DFT results

bare TiN(100), reaction Ru(PhEt)(Et-chd) → Ru(PhEt)* + Et-chd* (Ru(PhEt)(Et-chd) = (1-ethyl-1,4-cyclohexadiene)(ethylbenzene)ruthenium) at a full inhibitor layer of trimethoxy(propyl)silane (bound by Si(nPr)(OMe)3 → SiC5H13O2* + CH3O*; 1.7 per nm²), less one molecule per cell,, 1.78 nm² cell, gas at 10 Pa
functional: transition-state theory on r²SCAN+rVV10
remark: not checked against measurements; a by-product's leaving isn't counted; from a constrained structure, not a true saddle; the top may be a constrained point on the way into the layer; with estimated vibrations
log10 of the net rate per site in s⁻¹ at 150 °C, ignoring competing reactions: -1.8
log10 of the net rate per site in s⁻¹ at 250 °C, ignoring competing reactions: -1.7
log10 of the net rate per site in s⁻¹ at 350 °C, ignoring competing reactions: -1.6

amorphous HfO2 with 6.7 OH per nm², reaction O-H* + GaMe3 → O-GaMe2* + CH4 (GaMe3 = trimethylgallium) at a full inhibitor layer of butanethiol (bound by BuSH + OH* → C4H9S* + H2O; 3.3 per nm²), less one molecule per cell,, 1.19 nm² cell, gas at 10 Pa
functional: transition-state theory on HSE06-D3(BJ)//r²SCAN+rVV10
remark: not checked against measurements; one patch of a glass that a learned potential made; with estimated vibrations
log10 of the net rate per site in s⁻¹ at 150 °C, ignoring competing reactions: -1.3
log10 of the net rate per site in s⁻¹ at 250 °C, ignoring competing reactions: -1.4
log10 of the net rate per site in s⁻¹ at 350 °C, ignoring competing reactions: -1.5

clean ruthenium (0001) surface, reaction Co(CO)3(NO) → Co(CO)3* + NO* at a full inhibitor layer of (dimethylamino)trimethylsilane (bound by SiMe3(NMe2) → SiC5H14N* + ½ H2; 1.9 per nm²), 10 Pa gas pressure, 1.57 nm² cell
functional: transition-state theory on r²SCAN+rVV10
remark: not checked against measurements; from a constrained structure, not a true saddle; the inhibitors move aside, over an unknown barrier; the rate leaves out the wait in a deeper state, so may be far too fast; the top may be a constrained point on the way into the layer; with estimated vibrations
log10 of the net rate per site in s⁻¹ at 150 °C, ignoring competing reactions: -5.3
log10 of the net rate per site in s⁻¹ at 250 °C, ignoring competing reactions: -4.4
log10 of the net rate per site in s⁻¹ at 350 °C, ignoring competing reactions: -3.8

amorphous SiO2 with 4.1 OH/nm², reaction O-[C5H10F3Si]* + MoCl5 → O-MoCl4* + [C5H10F3Si]Cl at a full inhibitor layer of (dimethylamino)dimethyl(3,3,3-trifluoropropyl)silane (bound by SiMe2(C2H4CF3)(NMe2) + H* → SiC5H10F3* + C2H7N; 2.1 per nm²), less one molecule per cell,, 10 Pa gas pressure, 1.45 nm² cell
functional: transition-state theory on r²SCAN+rVV10
remark: not checked against measurements; one patch of a glass that a learned potential made; the slab has a lower form; with estimated vibrations
log10 of the net rate per site in s⁻¹ at 250 °C, ignoring competing reactions: -14.6
log10 of the net rate per site in s⁻¹ at 400 °C, ignoring competing reactions: -11.6
log10 of the net rate per site in s⁻¹ at 550 °C, ignoring competing reactions: -9.6

clean tungsten (110) surface, reaction HfCl4 → HfCl3* + Cl* at a full inhibitor layer of 1-octanethiol (bound by OctSH → C8H17S* + ½ H2; 6.1 per nm²), less one molecule per cell,, 10 Pa gas pressure, 1.48 nm² cell
functional: transition-state theory on optB88-vdW//r²SCAN+rVV10
remark: not checked against measurements; from a constrained structure, not a true saddle; the inhibitors move aside, over an unknown barrier; the product can fall back, so it assumes a further step that takes 1 s; the top may be a constrained point on the way into the layer; with estimated vibrations
log10 of the net rate per site in s⁻¹ at 150 °C, ignoring competing reactions: -13.4
log10 of the net rate per site in s⁻¹ at 250 °C, ignoring competing reactions: -13.5
log10 of the net rate per site in s⁻¹ at 350 °C, ignoring competing reactions: -13.6

bare Mo(110), reaction Ru(cymene)(chd) → Ru(cymene)* + chd* (Ru(cymene)(chd) = (1,3-cyclohexadiene)(p-cymene)ruthenium), 1.12 nm² cell, gas at 10 Pa
functional: transition-state theory on r²SCAN+rVV10
remark: this method missed its lab check on sticking probabilities; a higher saddle may lie on the way; crowded by its periodic images; the adsorbed molecule has a nearly broken bond; the product can fall back, so it assumes a further step that takes 1 s; with estimated vibrations
log10 of the net rate per site in s⁻¹ at 150 °C, ignoring competing reactions: -10.9
log10 of the net rate per site in s⁻¹ at 250 °C, ignoring competing reactions: -7.0
log10 of the net rate per site in s⁻¹ at 350 °C, ignoring competing reactions: -5.8
log10 of the net rate per site in s⁻¹ at 450 °C, ignoring competing reactions: -5.0

Al2O3 (amorphous, 7.2 surface F per nm²), reaction Ru(tmm)(CO)3 → Ru(tmm)(CO)2* + CO (Ru(tmm)(CO)3 = tricarbonyl(trimethylenemethane)ruthenium) at a full inhibitor layer of aniline (bound by aniline → aniline*; 0.9 per nm²), 10 Pa gas pressure, 1.11 nm² cell
functional: transition-state theory on rev-vdW-DF2//r²SCAN+rVV10
remark: not checked against measurements; an unconfirmed saddle; one patch of a glass that a learned potential made; the slab has a lower form; with estimated vibrations
log10 of the net rate per site in s⁻¹ at 150 °C, ignoring competing reactions: -16.4
log10 of the net rate per site in s⁻¹ at 250 °C, ignoring competing reactions: -13.4
log10 of the net rate per site in s⁻¹ at 350 °C, ignoring competing reactions: -11.4

Cu2O(100) with 5.6 bridging OH per nm² (a model of copper's native oxide), carrying the product of MoCp2H2 → MoH(C5H5)2* + H*, reaction MoH(C5H5)2* + H2 → MoH2(C5H5)* + CpH, 10 Pa gas pressure, 1.43 nm² cell
functional: transition-state theory on optB88-vdW//r²SCAN+rVV10
remark: not checked against measurements
log10 of the net rate per site in s⁻¹ at 150 °C, ignoring competing reactions: -20.4
log10 of the net rate per site in s⁻¹ at 250 °C, ignoring competing reactions: -16.0
log10 of the net rate per site in s⁻¹ at 350 °C, ignoring competing reactions: -13.0
log10 of the net rate per site in s⁻¹ at 450 °C, ignoring competing reactions: -10.8

model native oxide of W: a-WO3, 4.1 OH nm⁻², reaction MoCl5 → MoCl4* + Cl* at a full inhibitor layer of ethanol (bound by EtOH + OH* → C2H5O* + H2O; 3.4 per nm²), 10 Pa gas pressure, 1.46 nm² cell
functional: transition-state theory on HSE06-D3(BJ)//r²SCAN+rVV10
remark: not checked against measurements; one patch of a glass that a learned potential made; the product can fall back, so it assumes a further step that takes 1 s; with estimated vibrations
log10 of the net rate per site in s⁻¹ at 250 °C, ignoring competing reactions: -1.3
log10 of the net rate per site in s⁻¹ at 400 °C, ignoring competing reactions: -4.0
log10 of the net rate per site in s⁻¹ at 550 °C, ignoring competing reactions: -5.7

bare Cu(111), reaction [C4H9S]* + Hf(MeCp)2Me2 → Me* + [C4H9S]Hf(MeCp)2Me (Hf(MeCp)2Me2 = dimethylbis(methylcyclopentadienyl)hafnium) at a full inhibitor layer of butanethiol (bound by BuSH → C4H9S* + ½ H2; 6.1 per nm²), 1.48 nm² cell, gas at 10 Pa
functional: transition-state theory on rev-vdW-DF2//r²SCAN+rVV10
remark: not checked against measurements; a structure isn't fully relaxed; a surface atom is drawn up, over an unknown barrier; an inhibitor lifts off the surface, over an unknown barrier; from a constrained structure, not a true saddle; its electronic state is in doubt; the final products' energy is unknown; with estimated vibrations
log10 of the net rate per site in s⁻¹ at 150 °C, ignoring competing reactions: -41.1
log10 of the net rate per site in s⁻¹ at 250 °C, ignoring competing reactions: -33.7
log10 of the net rate per site in s⁻¹ at 350 °C, ignoring competing reactions: -28.7

product state of O-H* + MoO2(acac)2 → O-MoO2(acac)* + Hacac on a-TiO2 at 4.1 OH nm⁻², reaction MoO2(acac)* + H2 → MoHO(OH)(acac)*, 10 Pa gas pressure, 1.46 nm² cell
functional: transition-state theory on r²SCAN+rVV10
remark: not checked against measurements; one patch of a glass that a learned potential made; the precursor's own reaction is doubtful; the product can fall back, so it assumes a further step that takes 1 s; with estimated vibrations
log10 of the net rate per site in s⁻¹ at 150 °C, ignoring competing reactions: -20.4
log10 of the net rate per site in s⁻¹ at 250 °C, ignoring competing reactions: -18.6
log10 of the net rate per site in s⁻¹ at 350 °C, ignoring competing reactions: -17.4
log10 of the net rate per site in s⁻¹ at 450 °C, ignoring competing reactions: -16.5

amorphous Ta2O5 with 4.7 OH/nm², reaction MoCp2H2 → MoH(C5H5)2* + H* (MoCp2H2 = bis(cyclopentadienyl)dihydridomolybdenum), 10 Pa gas pressure, 1.27 nm² cell
functional: transition-state theory on r²SCAN+rVV10
remark: this method missed its lab check on sticking probabilities; one patch of a glass that a learned potential made; the product can fall back, so it assumes a further step that takes 1 s; the slab has a lower form; with estimated vibrations
log10 of the net rate per site in s⁻¹ at 150 °C, ignoring competing reactions: -11.0
log10 of the net rate per site in s⁻¹ at 250 °C, ignoring competing reactions: -10.7
log10 of the net rate per site in s⁻¹ at 350 °C, ignoring competing reactions: -11.2
log10 of the net rate per site in s⁻¹ at 450 °C, ignoring competing reactions: -11.6

NH2/NH-terminated amorphous Si3N4 (4.3 NH2/nm², 4.3 NH/nm²), reaction C8H18O3P* + H2 → OctPO3H2 + H* at a full inhibitor layer of octylphosphonic acid (bound by OctPO3H2 + NH2* → PC8H18O3* + NH3; 4.3 per nm²), 10 Pa gas pressure, 1.16 nm² cell
functional: transition-state theory on rev-vdW-DF2//r²SCAN+rVV10
remark: r2SCAN+rVV10 missed its lab check on layers' densities and losses; its edge-sharing tetrahedra may be unusually reactive; one patch of a glass that a learned potential made; the slab has a lower form
log10 of the net rate per site in s⁻¹ at 150 °C, ignoring competing reactions: -27.1
log10 of the net rate per site in s⁻¹ at 250 °C, ignoring competing reactions: -21.2
log10 of the net rate per site in s⁻¹ at 350 °C, ignoring competing reactions: -17.3
log10 of the net rate per site in s⁻¹ at 450 °C, ignoring competing reactions: -14.5

amorphous Si2N2O surface terminated with 1.7 NH2, 3.4 OH and 3.4 NH groups per nm², reaction O-H* + Mo(PhEt)2 → O-Mo(PhEt)(PhEt·H)* (Mo(PhEt)2 = bis(ethylbenzene)molybdenum), 10 Pa gas pressure, 1.18 nm² cell
functional: transition-state theory on rev-vdW-DF2//r²SCAN+rVV10
remark: this method missed its lab check on sticking probabilities; a higher saddle may lie on the way; a lower path may exist; an unconfirmed saddle; from a constrained structure, not a true saddle; its edge-sharing tetrahedra may be unusually reactive; one patch of a glass that a learned potential made; the product can fall back, so it assumes a further step that takes 1 s; the slab has a lower form
log10 of the net rate per site in s⁻¹ at 150 °C, ignoring competing reactions: -15.4
log10 of the net rate per site in s⁻¹ at 250 °C, ignoring competing reactions: -15.4
log10 of the net rate per site in s⁻¹ at 350 °C, ignoring competing reactions: -15.3
log10 of the net rate per site in s⁻¹ at 450 °C, ignoring competing reactions: -15.2

clean cobalt (0001) surface, reaction Ru(EtCp)2 → C14H17Ru* + H* (by C-H scission; Ru(EtCp)2 = bis(ethylcyclopentadienyl)ruthenium) at a full inhibitor layer of butylphosphonic acid (bound by BuPO3H2 → PC4H10O3* + ½ H2; 5.4 per nm²), less one molecule per cell,, 10 Pa gas pressure, 1.47 nm² cell
functional: transition-state theory on r²SCAN+rVV10
remark: not checked against measurements; assumes that the H is carried off; with estimated vibrations
log10 of the net rate per site in s⁻¹ at 150 °C, ignoring competing reactions: -19.2
log10 of the net rate per site in s⁻¹ at 250 °C, ignoring competing reactions: -15.8
log10 of the net rate per site in s⁻¹ at 350 °C, ignoring competing reactions: -13.4

AlN(0001), with NH2 on three in four of the top Al atoms and NH3 on the rest, carrying the product of Mo(C6H6)2 → Mo(C6H6)* + C6H6, reaction Mo(C6H6)* + H2 → Mo(H2)* + C6H6 (with the co-reactant's H-H bond parted), 10 Pa gas pressure, 1.00 nm² cell
functional: transition-state theory on HSE06-D3(BJ)//r²SCAN+rVV10
remark: not checked against measurements; a lower path may exist; from a constrained structure, not a true saddle; its electronic state is in doubt; the polar slab has an unscreened field; the precursor's own reaction is doubtful; with estimated vibrations
log10 of the net rate per site in s⁻¹ at 150 °C, ignoring competing reactions: -8.6
log10 of the net rate per site in s⁻¹ at 250 °C, ignoring competing reactions: -6.1
log10 of the net rate per site in s⁻¹ at 350 °C, ignoring competing reactions: -4.4
log10 of the net rate per site in s⁻¹ at 450 °C, ignoring competing reactions: -3.3